## ordered Si1.5Sn0.5C (space group P3m1, #156), biaxial ε_∥ = +0.75%, (0001) plane
BEEF-vdW results
volume: 15.8 Å³ per atom

## Co3RbO6 (space group C2/m, #12), biaxial ε_∥ = -2%, (010) plane
BEEF-vdW results
density of states within about 0.2 eV of the Fermi level: 0.655 states/eV per atom
spin polarisation near the Fermi level: -92.96 %
largest spin moment on one atom: 0.530 μB

## La3Mg4Y (space group P4/mmm), on the lattice of Sr3Mg4Y
SevenNet-l3i5 (machine-learned potential) results
elastic constant C44: 13.66 GPa
Poisson's ratio (Hill average): 0.365

## Hf3MgN (space group Pm-3m, #221)
PET-OMat-S (machine-learned potential) results
shear modulus (Hill average): 72.90 GPa
Young's modulus (Hill average): 186.1 GPa
elastic constant C11: 236.7 GPa
elastic constant C12: 90.01 GPa
elastic constant C44: 72.62 GPa
Poisson's ratio (Hill average): 0.277

## RuGdNaH6 (space group F-43m, #216)
SCAN+rVV10 results
remark: doubtful
hole mass (harmonic mean over directions): 3.809 m_e

## Li3ClI2 (space group Imm2, #44)
GGA-PBEsol results
hole mass (harmonic mean over directions): 1.050 m_e

## CoFePI, sheet, ε_biax = +2% in plane
optB88-vdW results
remark: doubtful
energy relative to the unstrained cell: 7.487 meV/atom
mean in-plane stress, positive in tension: 1.558 N/m

## In3Ag4 (space group I4/mmm, #139), P = 20 GPa
GGA-PBEsol results
computed band gap: 0.00 eV

## GeSc2S2Te2 (space group Pmm2, #25), P = 0.5 GPa
DFT-LDA results
computed band gap: 0.00 eV

## AlKSe2 (space group I4/mcm, #140), biaxial ε_∥ = -2.4%, (001) plane
revTPSS results
computed smallest direct gap: 3.224 eV

## BaSrTi2O6 (space group Cm)
r2SCAN meta-GGA results
computed band gap: 2.47 eV
expt.: Ba0.5Sr0.5TiO3 (alloy, Pm-3m): optical gap 3.05 eV (film, spin-coated at 5500 rpm on Si(100), annealed 850 C, reflectance Tauc plot)

## ordered K0.5Na0.5AlGe (space group P4mm, #99)
optB86b-vdW results
lowest optical phonon at the zone centre (negative if imaginary): 54.01 cm⁻¹